Simulation summary

SevenNet-0 (machine-learned potential) run on TaLu2YO7 in Cmcm, orthorhombic, +2.25% biaxial (001) strain at constant perpendicular cell length finished: energy relative to the unstrained structure = 14.23 meV atom⁻¹, average of the two in-plane principal stresses (tension taken as positive) = 7.432 GPa
DFT-r2SCAN run on Zr6AgZn in Pm-3 finished: unit-cell edge length a = 5.518 Å, density = 7.123 g/cm³, ⟨dNN⟩ = 2.833 Å
DFT-r2SCAN run on HfGeSi2O8 in Pm, monoclinic finished: conduction-band effective mass = 0.65 m₀
DFT-r2SCAN run on RbSeO2F in P2_1/m, monoclinic, (001) plane strained biaxially by -0.8% finished: energy relative to the unstrained structure = 0.688 meV atom⁻¹, average of the two in-plane principal stresses (tension taken as positive) = -0.443 GPa
DFT-HSE06 run on MoCa2SeO8 in I-4, tetragonal, [110]–[001] shear strain: +3.6% finished: calculated band-gap energy = 5.53 eV
HISS run on C4H10Cl2N10Zn in C2/c, monoclinic, at 16 GPa (remark: doubtful) finished: mh* (harmonic average over directions) = 2.416 m₀
DFT-HSE06 run on Mn2Cu2NiO6 in R3, rhombohedral (remark: doubtful) finished: conduction-band effective mass = 1.42 m₀
DFT-r2SCAN run on Al3ScBa2O8 in P3, trigonal finished: calculated band-gap energy = 4.26 eV